First-principles data

With HISS, we obtain for Mg substituting for Sr in Sr2PdAg (space group P4/mmm) (1 in 16) a density of states within about 0.4 eV of the Fermi energy of 0.375 states/eV per atom. With AM05, we obtain for As substituting for Ge in YZrGe (space group I4/mmm) (1 in 10) a density of states within about 0.4 eV of the Fermi energy of 1.023 states/eV per atom. With PBEsol, we obtain for monoclinic C₆GeSi₈Sn (space group Pm, monoclinic) a density of states within about 0.4 eV of the Fermi energy of 0.145 states/eV per atom. Calculations on an Au_Cu center in Heusler AlCu₂Hf (space group Fm-3m, cubic) (substitution level 1/16) with PBEsol yield a density of states within about 0.4 eV of the Fermi energy of 0.295 states/eV per atom. With r2SCAN, we obtain for an In_Ga (q = 0) center (site 2 of 5) in tetragonal Ba₂Ga₇In (space group P-4m2, tetragonal) (supercell size: 30 atoms) a density of states within about 0.4 eV of the Fermi energy of 0.253 states/eV per atom. Calculations on a V_C (q = 0) center (site 1 of 4) in rhombohedral C₇Hf₆Ti (space group R-3m, rhombohedral) (supercell size: 42 atoms) with optB88-vdW yield a density of states within about 0.4 eV of the Fermi energy of 0.172 states/eV per atom. Calculations on a Sc_Al center (6-fold site) in trigonal Al₃Pt₂ (space group P-3m1, trigonal) (substitution level 1/18) with PBEsol yield a density of states within about 0.4 eV of the Fermi energy of 0.216 states/eV per atom. Calculations on a P_N center (site 1 of 2) in rhombohedral N₄Sc₅ (space group R-3m, rhombohedral) (P doping level: 25%) with PBEsol yield a density of states within about 0.4 eV of the Fermi energy of 0.368 states/eV per atom. With AM05, we obtain for a Zr_Al center in B2 ruthenium aluminide (substitution level 1/16) a density of states within about 0.4 eV of the Fermi energy of 0.761 states/eV per atom. With PBEsol, we obtain for hexagonal trivanadium tetrasulfide (space group P6₃/m, hexagonal) a density of states within about 0.4 eV of the Fermi energy of 0.567 states/eV per atom. With HSE06, we obtain for a Nb_U center in orthorhombic GaPd₂U (space group Pnma, orthorhombic) (Nb doping level: 12.5%) a density of states within about 0.4 eV of the Fermi energy of 0.422 states/eV per atom, a spin polarization near the Fermi level of 5.58 %, a cell spin magnetic moment of 15.6 μB and a maximum local spin moment of 2.075 μB. Calculations on Y3AlN (space group Pm-3m) with optPBE-vdW yield a density of states within about 0.4 eV of the Fermi energy of 0.398 states/eV per atom. Calculations on Mg substituting for Al in L12 TiAl3 (space group Pm-3m) (1 in 24) with PBEsol yield a density of states within about 0.4 eV of the Fermi energy of 0.551 states/eV per atom. Calculations on an O_N center (site 2 of 3) in trigonal C₃N₃Ti₄V₂ (space group P3m1, trigonal) (O doping level: 11.1%) with HSE06 yield a density of states within about 0.4 eV of the Fermi energy of 0.281 states/eV per atom. Calculations on a neutral Ga vacancy (site 1 of 3) in Y2ZnGa3 (space group P3m1) (24-atom cell) with HSE06 yield a density of states within about 0.4 eV of the Fermi energy of 0.387 states/eV per atom. With HLE17, we obtain for Ni5Al2Ge (space group C2/m) (remark: doubtful: the average over energy may be far from the value at the Fermi level itself, and can even change the other way) a density of states within about 0.4 eV of the Fermi energy of 0.497 states/eV per atom. With HSE06, we obtain for monoclinic AgAl₅Cu₂NiRu (space group Cm, monoclinic) a density of states within about 0.4 eV of the Fermi energy of 0.270 states/eV per atom. With vdW-DF-cx, we obtain for trigonal CoSi₂Zr₆ (space group P31m, trigonal) a density of states within about 0.4 eV of the Fermi energy of 1.035 states/eV per atom. With PBEsol, we obtain for an As_P center (site 1 of 2) in monoclinic La₄P₂SbSe (space group P2/m, monoclinic) (substitution level 1/8) a density of states within about 0.4 eV of the Fermi energy of 0.313 states/eV per atom. Calculations on S substituting for N in Nb2CN (space group Imm2) (25% S) with optB88-vdW yield a density of states within about 0.4 eV of the Fermi energy of 0.461 states/eV per atom. Calculations on a substitutional vanadium impurity at the zirconium site (6-fold site) in trigonal Al₂C₄W₃Zr₃ (space group P-3m1, trigonal) (substitution level 1/12) with PBEsol yield a density of states within about 0.4 eV of the Fermi energy of 0.382 states/eV per atom. Calculations on monoclinic AuCu₆Sn₅ (space group Pm, monoclinic) with r2SCAN+rVV10+SOC yield a density of states within about 0.4 eV of the Fermi energy of 0.350 states/eV per atom. Calculations on cubic InPd (space group Pm-3m, cubic) with BEEF-vdW yield a density of states within about 0.4 eV of the Fermi energy of 0.391 states/eV per atom. Calculations on a V_Nb (q = 0) center in tetragonal NbZr₂ (space group P4/nmm, tetragonal) (supercell size: 24 atoms) with r2SCAN yield a density of states within about 0.4 eV of the Fermi energy of 1.332 states/eV per atom. Calculations on zinc-blende gallium bismuthide with mTASK yield a density of states within about 0.4 eV of the Fermi energy of 0.051 states/eV per atom. Calculations on monoclinic AlBBa₂Pd₆ (space group C2/m, monoclinic) with r2SCAN+rVV10 yield a density of states within about 0.4 eV of the Fermi energy of 0.379 states/eV per atom. With r2SCAN, we obtain for Ge substituting for Au in L10 AuCu (space group P4/mmm) (25% Ge) a density of states within about 0.4 eV of the Fermi energy of 0.299 states/eV per atom. With HSE06, we obtain for Y5ScAsS5 (space group P1) a density of states within about 0.4 eV of the Fermi energy of 0.361 states/eV per atom and an alloy formation enthalpy from the C2/m parent compounds Sc₆AsS₅ and Y₆AsS₅ of 12.18 meV per atom. Calculations on a Cd_In center in hexagonal AuIn₃Rh₂Y₃ (space group P-62m, hexagonal) (Cd doping level: 16.7%) with HSE06 yield a density of states within about 0.4 eV of the Fermi energy of 0.478 states/eV per atom. Calculations on an Au_Pt center in cubic Laves phase LaPt₂ (substitution level 1/16) with PBEsol yield a density of states within about 0.4 eV of the Fermi energy of 0.507 states/eV per atom. With LDA, we obtain for tetragonal Al₄AuCuSc₆ (space group I4/mmm, tetragonal) a density of states within about 0.4 eV of the Fermi energy of 0.744 states/eV per atom. With PBEsol, we obtain for MnIn2GeO6 (space group R3) a density of states within about 0.4 eV of the Fermi energy of 0.201 states/eV per atom, a spin polarization near the Fermi level of 96.09 % and a maximum local spin moment of 4.139 μB.